Compound	Space group	Theory	Result	lab value
TmPaN2Se	I4mm	r²SCAN shifted to the HSE06 gap	refractive index in the long-wavelength limit 2.88; high-frequency relative permittivity 8.30; refractive index n (λ = 589 nm) 3.18; birefringence Δn at long wavelengths 0.292; birefringence at 589 nm 0.396; direct absorption edge (α = 1 μm⁻¹) 2.68 eV	-
CaZnF4	I41/amd	r²SCAN shifted to the HSE06 gap	refractive index in the long-wavelength limit 1.42; high-frequency relative permittivity 2.02; refractive index n (λ = 589 nm) 1.43; birefringence Δn at long wavelengths 0.023; birefringence at 589 nm 0.024; Abbe number 91	CaZnF4 (I41/a): refractive index = 1.455 (at 589 nm, least principal value)
NaZnVF6	P-31c	r²SCAN+U shifted to the HSE06 gap	refractive index in the long-wavelength limit 1.46; high-frequency relative permittivity 2.14; refractive index n (λ = 589 nm) 1.47; birefringence Δn at long wavelengths 0.043; birefringence at 589 nm 0.045; Abbe number 71	-
(N2H6)(BF4)2	P-1	r²SCAN+rVV10 shifted to the HSE06 gap	refractive index in the long-wavelength limit 1.39; high-frequency relative permittivity 1.94; refractive index n (λ = 589 nm) 1.40; birefringence Δn at long wavelengths 0.018; birefringence at 589 nm 0.018; Abbe number 140	-
Na2H2P2O6·6H2O	C2/c	r²SCAN+rVV10 shifted to the HSE06 gap	refractive index in the long-wavelength limit 1.52; high-frequency relative permittivity 2.31; refractive index n (λ = 589 nm) 1.53; birefringence Δn at long wavelengths 0.016; birefringence at 589 nm 0.016; Abbe number 69	Na2H2P2O6(H2O)6 (phase not stated): refractive index = 1.5006 (single crystal, at 671 nm, greatest principal value)
C10H5IO3	P-1	r²SCAN+rVV10 shifted to the HSE06 gap	refractive index in the long-wavelength limit 1.96; high-frequency relative permittivity 3.82; refractive index n (λ = 589 nm) 2.06; birefringence Δn at long wavelengths 0.574; birefringence at 589 nm 0.699; Abbe number 10	-
C10H7Br2NO2	P-1	r²SCAN+rVV10 shifted to the HSE06 gap	refractive index in the long-wavelength limit 1.85; high-frequency relative permittivity 3.43; refractive index n (λ = 589 nm) 1.91; birefringence Δn at long wavelengths 0.496; birefringence at 589 nm 0.569; Abbe number 18	-
Li3Al3SiO8	R-3m	r²SCAN shifted to the HSE06 gap	refractive index in the long-wavelength limit 1.66; high-frequency relative permittivity 2.75; refractive index n (λ = 589 nm) 1.67; birefringence Δn at long wavelengths 0.031; birefringence at 589 nm 0.032; Abbe number 93	-